First-principles data

DFT (r2SCAN) run on BaNiGe (Pnma) finished: formation energy = -0.5 eV/atom
DFT (r2SCAN) run on Cs6Cu4O9 (Cm) finished: formation energy = -1.1 eV/atom
DFT (PBE) run on Ag2MnSnSe4 (Pmn21) finished: formation energy = -0.3 eV/atom
r²SCAN+rVV10 run on K2Ti(BO3)2 (R-3m) finished: formation energy = -2.8 eV/atom
DFT (r2SCAN) run on CaGd2TlN (P4/mmm) finished: formation energy = -1.0 eV/atom
r²SCAN+rVV10 run on Zn4N2ICl (Pmn21) finished: formation energy = -0.5 eV/atom
DFT (r2SCAN) run on MnNb2O6 (P42/mnm) finished: formation energy = -2.7 eV/atom
DFT (r2SCAN) run on Na2HgF6 (P-1) finished: formation energy = -1.9 eV/atom
r²SCAN+U run on Cr4B6O15 (P21) finished: formation energy = -2.5 eV/atom
r²SCAN+D3 run on RbH3S2 (Cmc21) finished: formation energy = -0.5 eV/atom
r²SCAN+U run on CdMn3O4 (P63mc) finished: formation energy = -1.8 eV/atom
r²SCAN+rVV10 run on defect chalcopyrite HgGa2Te4 finished: formation energy = -0.3 eV/atom
DFT (r2SCAN) run on Ni3Ge2Si (P63/mmc) finished: formation energy = -0.3 eV/atom
DFT (r2SCAN) run on UB (C2/m) finished: formation energy = -0.4 eV/atom
r²SCAN+U run on K2NiF5 (Cmc21) finished: formation energy = -2.5 eV/atom
DFT (r2SCAN) run on U6Co9B4 (P6/mmm) finished: formation energy = -0.2 eV/atom
HSEsol run on K2CdSiS4 (C2) finished: formation energy = -1.1 eV/atom
DFT (r2SCAN) run on Cr2H2F3 (C2/c) finished: formation energy = -1.6 eV/atom
DFT (r2SCAN) run on CaB2O4 (I-4) finished: formation energy = -2.8 eV/atom [expt.: CaB2O4 (orthorhombic): formation enthalpy = -2077 kJ/mol (298 K)]
r²SCAN+U run on BaMn3O4 (C2/m) finished: formation energy = -2.1 eV/atom
DFT (r2SCAN) run on Ac3Bi2Sb (I4/mmm) finished: formation energy = -1.4 eV/atom
DFT (PBE) run on GaBN2 (I-42d) finished: formation energy = -0.6 eV/atom
r²SCAN+U+rVV10 run on RaVHO2 (C2/m) finished: formation energy = -2.1 eV/atom
DFT (r2SCAN) run on K2Ni3S4 (Fddd) finished: formation energy = -0.9 eV/atom
r²SCAN+rVV10 run on CaBiO2I (Amm2) finished: formation energy = -2.0 eV/atom
DFT (r2SCAN) run on V2IBr3 (Pc) finished: formation energy = -1.1 eV/atom
DFT (PBE) run on ZnIn2S4 (Cmcm) finished: formation energy = -0.4 eV/atom
r²SCAN+rVV10 run on RbYCdO3 (Cmcm) finished: formation energy = -2.3 eV/atom
r²SCAN+rVV10 run on Cs3KHgSe3 (Cc) finished: formation energy = -1.1 eV/atom
DFT (r2SCAN) run on CuNiGaO4 (Imma) finished: formation energy = -1.3 eV/atom
r²SCAN+U run on KNiFeF6 (F-43m) finished: formation energy = -2.6 eV/atom
hybrid DFT (HSE06) run on Li4NF (P4/nbm) finished: formation energy = -1.2 eV/atom